| crystal | space group | case | functional | remark | result |
|---|---|---|---|---|---|
| zincblende silicon carbide | - | C vacancy next to substitutional B on the C site, in its lowest form at each charge | r2SCAN | not checked against measurements | relaxation volume of the defect with charge +1, electron chemical potential at the VBM 4.4 Å3; relaxation volume in charge state +1 with the Fermi level at the conduction band minimum 3.9 Å3; (dE_f/dε_∥)_min over orientations, (001) biaxial strain, tension positive, q = +1, E_F = E_VBM -100 meV/%; (dE_f/dε_∥)_max over orientations, (001) biaxial strain, tension positive, q = +1, E_F = E_VBM -51 meV/%; rate of change of the formation energy with uniaxial-stress tensile strain along [110], q = +1, Fermi energy at the valence band edge, lowest value over orientations -60 meV/%; max ∂E_form/∂ε for [110] uniaxial stress, tension positive, maximum taken over orientations, charge state q = +1, ε_F = VBM -15 meV/% |
| wurtzite gallium(III) nitride | - | Pt at an interstitial site, in the lowest form on its migration path | HSE06 | not checked against measurements | relaxation volume in charge state 0 22.5 Å3 |
| bixbyite indium(III) oxide | Ia3̄ | substitutional C on the O site next to substitutional Al on the In site, in its lowest form at each charge | HSE06 | not checked against measurements | relaxation volume of the defect with charge +2, electron chemical potential at the VBM 10.2 Å3; relaxation volume in charge state +2 with the Fermi level at the conduction band minimum 22.0 Å3; (dE_f/dε_∥)_min over orientations, (001) biaxial strain, tension positive, q = +2, E_F = E_VBM -191 meV/%; (dE_f/dε_∥)_max over orientations, (001) biaxial strain, tension positive, q = +2, E_F = E_VBM 48 meV/%; rate of change of the formation energy with uniaxial-stress tensile strain along [110], q = +2, Fermi energy at the valence band edge, lowest value over orientations -91 meV/%; max ∂E_form/∂ε for [110] uniaxial stress, tension positive, maximum taken over orientations, charge state q = +2, ε_F = VBM 65 meV/% |
| Pt | Fm-3m | Ru on Pt's site | PBEsol | this method missed its lab check | Ω_rel -1.7 Å3; formation energy sensitivity to equibiaxial tensile strain in the (111) plane, ∂E_form/∂ε 25 meV/%; strain coefficient of the formation energy for uniaxial stress along [100], tension positive 5 meV/% |
| Nb | Im-3m | Mo on Nb's site next to a vacancy of Nb, in the lowest form on its migration path | r2SCAN | a rival form or path lies close; the same calculation in PBEsol missed its lab check | Ω_rel -10.4 Å3 |
| alpha-quartz silicon dioxide | P3₂21 | substitutional Se on the O site, in its lowest form at each charge | HSE06 | not checked against measurements | relaxation volume in charge state 0 30.3 Å3; slope of the defect formation energy versus biaxial strain in the (001) plane (tensile positive) for charge state 0 -116 meV/%; dE_f/dε for uniaxial stress ∥ [100] (ε > 0 in tension, q = 0, min. over orientations) -87 meV/%; highest slope of formation energy vs. tensile strain among defect orientations, uniaxial stress along [100], charge 0 -38 meV/% |
| rutile stannic oxide | - | H at an interstitial site next to substitutional N on the O site, in its lowest form at each charge | HSE06 | not checked against measurements | relaxation volume in charge state 0 3.6 Å3; slope of the defect formation energy versus biaxial strain in the (001) plane (tensile positive) for charge state 0 -67 meV/%; dE_f/dε for uniaxial stress ∥ [100] (ε > 0 in tension, q = 0, min. over orientations) -39 meV/%; highest slope of formation energy vs. tensile strain among defect orientations, uniaxial stress along [100], charge 0 11 meV/% |
| IrAl | Pm-3m | interstitial Cl | r2SCAN | - | defect relaxation volume (216-site supercell) 27.7 Å3; separation between the defect atom and its nearest Al neighbour 2.09 Å; Q_Bader(Cl), defect atom -1.02 e |